Computed values

Task: estimate the HSE06 on r²SCAN geometries result for a Ga atom (bonded to 4 O; 3.43 Å from the defect) at an O vacancy holding two H (charge +2; as one H on metal and a hydroxyl; the missing O was bonded to 2 In, 1 Ga and 1 Zn; nearest metals Ga at 1.9 Å, In at 2.2 Å, In at 2.6 Å, Zn at 2.6 Å and Zn at 3.5 Å) in low-density amorphous InGaZnO4 (4.75 g/cm³) (remark: such values missed their lab check; a learned potential made the glass).
Answer: quadrupole coupling C_Q of ⁷¹Ga 22.4 MHz

Task: estimate the r²SCAN result for a Ga atom (bonded to 4 O; 3.36 Å from the defect) at an O vacancy holding one H (charge -1; as H on metal; the missing O was bonded to 3 In; nearest metals In at 1.4 Å, In at 2.1 Å, In at 2.3 Å, Zn at 2.9 Å and Zn at 3.3 Å) in amorphous indium gallium zinc oxide with an atomic ratio of In:Ga:Zn = 4:2:3 (remark: such values missed their lab check; a learned potential made the glass; it may ionize in a larger cell; metals trap two of the electrons, and in HSE06 such forms are almost never as stable as charge +1).
Answer: quadrupole coupling C_Q of ⁷¹Ga 15.7 MHz and field-gradient asymmetry η 0.20

Q: What does r²SCAN give for a Ga atom (bonded to 5 O; 3.87 Å from the defect) at an O vacancy holding two H (charge 0; as two H on metals; the missing O was bonded to 3 In; nearest metals In at 2.1 Å, In at 2.1 Å, In at 2.1 Å, Ga at 3.2 Å and Zn at 3.7 Å) in amorphous indium gallium zinc oxide with an atomic ratio of In:Ga:Zn = 1:2:1 (remark: such values missed their lab check; a learned potential made the glass)?
A: The quadrupole coupling C_Q of ⁷¹Ga is -10.1 MHz and the field-gradient asymmetry η is 0.59.

Q: What does r²SCAN give for a Ga atom (bonded to 5 O; to 6 O without the defect; 2.15 Å from the defect) at an O vacancy (charge +2; the missing O was bonded to 4 Ga; nearest metals Ga at 2.1 Å, Ga at 2.2 Å, Ga at 2.3 Å, Ga at 2.4 Å and Ga at 3.3 Å) in glassy Ga2O3 (remark: such values missed their lab check; a learned potential made the glass)?
A: The quadrupole coupling C_Q of ⁷¹Ga is -17.3 MHz and the field-gradient asymmetry η is 0.66.

Task: estimate the r²SCAN result for a Ga atom (bonded to 4 O; to 5 O without the defect; 3.67 Å from the defect) at an O vacancy (charge 0; the missing O was bonded to 1 In, 1 Ga and 1 Zn; nearest metals Zn at 1.5 Å, Ga at 1.6 Å, In at 2.5 Å, Ga at 3.1 Å and Ga at 3.1 Å) in amorphous indium gallium zinc oxide with an atomic ratio of In:Ga:Zn = 1:3:2 (remark: such values missed their lab check; a learned potential made the glass).
Answer: quadrupole coupling C_Q of ⁷¹Ga -26.1 MHz and field-gradient asymmetry η 0.30

Task: estimate the r²SCAN result for a Ga atom (bonded to 4 O; 3.87 Å from the defect) at an O vacancy (charge 0; the missing O was bonded to 2 Ga and 1 Zn; nearest metals Zn at 1.6 Å, Ga at 1.6 Å, Ga at 2.7 Å, Zn at 3.7 Å and Ga at 3.7 Å) in a-GaZnO (Ga:Zn = 1:1) (remark: such values missed their lab check; a learned potential made the glass).
Answer: quadrupole coupling C_Q of ⁷¹Ga -15.7 MHz and field-gradient asymmetry η 0.67

Task: estimate the LAK on r²SCAN geometries result for a Ga atom (bonded to 4 O; 3.94 Å from the defect) at interstitial H (charge +1; as a hydroxyl; nearest metals Ga at 2.5 Å, Ga at 2.5 Å, Zn at 2.6 Å, Zn at 2.9 Å and Ga at 3.1 Å) in a-GaZnO (Ga:Zn = 5:1) (remark: such values missed their lab check; a learned potential made the glass).
Answer: quadrupole coupling C_Q of ⁷¹Ga 10.3 MHz

Q: What does HSE06 on r²SCAN geometries give for a Ga atom (bonded to 5 O; 2.86 Å from the defect) at interstitial H (charge -1; as H on metal; nearest metals In at 1.8 Å, Ga at 2.3 Å, Ga at 2.9 Å, In at 3.0 Å and Ga at 3.2 Å) in a-InGaO (In:Ga = 1:1) (remark: such values missed their lab check; a learned potential made the glass; usually not the lowest form at this charge)?
A: The quadrupole coupling C_Q of ⁷¹Ga is 11.7 MHz.

Task: estimate the HSE06 on r²SCAN geometries result for a Ga atom (bonded to 4 O; 3.80 Å from the defect) at an O vacancy (charge 0; the missing O was bonded to 1 In and 1 Ga; nearest metals Ga at 1.6 Å, In at 1.7 Å, Ga at 2.8 Å, Zn at 3.0 Å and Ga at 3.7 Å) in amorphous indium gallium zinc oxide with an atomic ratio of In:Ga:Zn = 1:4:1 (remark: such values missed their lab check; a learned potential made the glass).
Answer: quadrupole coupling C_Q of ⁷¹Ga 15.7 MHz

Task: estimate the HSE06 on r²SCAN geometries result for a Ga atom (bonded to 3 O and 1 H; to 4 O without the defect; 1.76 Å from the defect) at an O vacancy holding two H (charge +2; as one H on metal and a hydroxyl; the missing O was bonded to 2 Ga and 1 Zn; nearest metals Ga at 1.8 Å, Ga at 1.9 Å, Zn at 2.3 Å, Zn at 2.7 Å and Zn at 3.6 Å) in a-GaZnO (Ga:Zn = 1:2) (remark: such values missed their lab check; a learned potential made the glass).
Answer: quadrupole coupling C_Q of ⁷¹Ga -34.8 MHz

Task: estimate the HSE06 on r²SCAN geometries result for a Ga atom (bonded to 4 O; 3.45 Å from the defect) at interstitial H (charge +1; as a hydroxyl; nearest metals In at 2.4 Å, In at 2.5 Å, In at 2.6 Å, Ga at 3.1 Å and In at 3.1 Å) in amorphous indium gallium zinc oxide with an atomic ratio of In:Ga:Zn = 3:1:1 (remark: such values missed their lab check; a learned potential made the glass).
Answer: quadrupole coupling C_Q of ⁷¹Ga -13.2 MHz

Task: estimate the LAK on r²SCAN geometries result for a Ga atom (bonded to 4 O at 1.82 to 1.86 Å) (the higher in coupling of 2 such) in a-GaZnO (Ga:Zn = 2:1) (defect-free, melt-quenched sample 1) (remark: such values missed their lab check; a learned potential made the glass).
Answer: quadrupole coupling C_Q of ⁷¹Ga 13.1 MHz

Task: estimate the r²SCAN with semicore states result for a Ga atom (bonded to 4 O at 1.84 to 1.88 Å) in amorphous In-Ga-Zn oxide (In:Ga:Zn = 2:2:1) (defect-free, quenched sample 6) (remark: such values missed their lab check; a learned potential made the glass).
Answer: quadrupole coupling C_Q of ⁷¹Ga 17.0 MHz

Q: What does r²SCAN give for a Ga atom (bonded to 5 O; 3.26 Å from the defect) at interstitial H (charge +1; as a hydroxyl; nearest metals Zn at 2.4 Å, Ga at 2.5 Å, In at 2.6 Å, In at 2.9 Å and Ga at 3.0 Å) in amorphous indium gallium zinc oxide with an atomic ratio of In:Ga:Zn = 3:2:1 (remark: such values missed their lab check; a learned potential made the glass)?
A: The quadrupole coupling C_Q of ⁷¹Ga is -8.5 MHz and the field-gradient asymmetry η is 0.72.

Task: estimate the r²SCAN result for a Ga atom (neighbours O at 1.86, 1.89 and 1.90 Å; H at 1.60 Å; nearest metal Ga at 2.99 Å; 1.6 Å from the defect) at interstitial H (charge -1; as H on metal; nearest metals Ga at 1.6 Å, Ga at 2.1 Å, Zn at 2.9 Å, Ga at 3.2 Å and Ga at 3.2 Å) in amorphous indium gallium zinc oxide with an atomic ratio of In:Ga:Zn = 2:1:2 (remark: such values missed their lab check; a learned potential made the glass; usually not the lowest form at this charge).
Answer: quadrupole coupling C_Q of ⁷¹Ga -10.2 MHz and field-gradient asymmetry η 0.59

Task: estimate the HSE06 on r²SCAN geometries result for a Ga atom (bonded to 5 O; to 6 O without the defect; 2.23 Å from the defect) at an O vacancy (charge +2; the missing O was bonded to 4 Ga; nearest metals Ga at 2.2 Å, Ga at 2.2 Å, Ga at 2.5 Å, Ga at 2.7 Å and Ga at 3.5 Å) in a-InGaO (In:Ga = 1:5) (remark: such values missed their lab check; a learned potential made the glass).
Answer: quadrupole coupling C_Q of ⁷¹Ga 17.9 MHz

Q: What does LAK on r²SCAN geometries give for a Ga atom (bonded to 6 O; 3.72 Å from the defect) at an O vacancy holding one H (charge +1; as H on metal; the missing O was bonded to 2 Ga and 1 Zn; nearest metals Ga at 1.9 Å, Zn at 1.9 Å, Ga at 2.4 Å, Ga at 2.4 Å and Ga at 3.4 Å) in amorphous indium gallium zinc oxide with an atomic ratio of In:Ga:Zn = 2:1:1 (remark: such values missed their lab check; a learned potential made the glass; the sign means little, as η is near 1)?
A: The quadrupole coupling C_Q of ⁷¹Ga is -15.5 MHz.

Q: What does LAK on r²SCAN geometries give for a Ga atom (bonded to 4 O; 3.53 Å from the defect) at an O vacancy (charge 0; the missing O was bonded to 2 In, 1 Ga and 1 Zn; nearest metals Ga at 1.7 Å, Zn at 1.7 Å, In at 2.5 Å, In at 3.0 Å and Ga at 3.5 Å) in amorphous indium gallium zinc oxide with an atomic ratio of In:Ga:Zn = 5:1:3 (remark: such values missed their lab check; a learned potential made the glass)?
A: The quadrupole coupling C_Q of ⁷¹Ga is -19.6 MHz.